Q: What does HSE give for orthorhombic Mg2BeSSe2 (space group Imm2)?
A: The a is 3.866 Å, the unit cell dimension b is 3.915 Å, the length of lattice vector c is 17.24 Å, the density is 3.152 g/cm³, the mean NN distance is 2.371 Å and the average distance from Mg to its 4 nearest neighbors is 2.510 Å.

Task: estimate the r²SCAN result for NbW3 (space group Immm).
Answer: a 3.192 Å, unit cell dimension b 4.520 Å, length of lattice vector c 9.058 Å, density 16.38 g/cm³, mean NN distance 2.754 Å and average distance from Nb to its 8 nearest neighbors 2.779 Å

Q: What does r²SCAN give for tetragonal PbCdP2 (space group I-42d)?
A: The a is 6.015 Å, the length of lattice vector c is 11.97 Å, the density is 5.852 g/cm³, the mean NN distance is 2.590 Å and the average distance from P to its 4 nearest neighbors is 2.600 Å.

Q: What does GGA-PBEsol give for C15 ZrMn2 (space group Fd-3m)?
A: The a is 6.926 Å, the density is 8.042 g/cm³, the mean NN distance is 2.590 Å and the average distance from Zr to its 16 nearest neighbors is 2.903 Å.

Task: estimate the HSE06+D3 result for a freestanding sheet of SrH2S2 (parallel-stacked bilayer, H on top of Sr).
Answer: a 4.640 Å, thickness t measured between outermost atomic centres 11.80 Å and center-to-center interlayer distance 6.388 Å

Task: estimate the r2SCAN+D3(BJ) result for hexagonal NbS2 (space group P63mc).
Answer: a 3.365 Å, length of lattice vector c 11.92 Å, density 4.460 g/cm³, mean NN distance 2.471 Å and average distance from S to its 3 nearest neighbors 2.471 Å
Experimentally, NbS2 (phase not stated) has a density of 4.4 g/cm³.

Q: What does r²SCAN give for cubic Ti2C?
A: The a is 8.628 Å, the density is 4.457 g/cm³, the mean NN distance is 2.105 Å and the average distance from Ti to its 3 nearest neighbors is 2.105 Å.
In the lab, it shows a = 8.6 Å (ordered carbon vacancies, 33 at.% C).

Task: estimate the r²SCAN result for orthorhombic SnSiO4 (space group Cmmm).
Answer: a 6.254 Å, unit cell dimension b 6.426 Å, length of lattice vector c 2.950 Å, density 5.903 g/cm³, mean NN distance 1.834 Å and average distance from Si to its 6 nearest neighbors 1.827 Å

Task: estimate the r2SCAN+D3(BJ) result for a freestanding sheet of Co2AsTe2.
Answer: a 3.589 Å, mean NN distance 2.451 Å and thickness t measured between outermost atomic centres 5.314 Å

Q: What does r²SCAN give for tetragonal NiPdSi (space group P4/nmm)?
A: The a is 3.533 Å, the length of lattice vector c is 6.041 Å, the density is 8.509 g/cm³, the mean NN distance is 2.319 Å and the average distance from Ni to its 8 nearest neighbors is 2.394 Å.

Task: estimate the r²SCAN result for tetragonal Cr2V (space group I4/mmm).
Answer: a 2.862 Å, length of lattice vector c 8.649 Å, density 7.264 g/cm³, mean NN distance 2.462 Å and average distance from Cr to its 8 nearest neighbors 2.474 Å

Task: estimate the GGA-PBEsol result for trigonal BiSnIn (space group P3m1).
Answer: a 3.412 Å, length of lattice vector c 8.270 Å, density 8.812 g/cm³, mean NN distance 3.342 Å and average distance from In to its 12 nearest neighbors 3.387 Å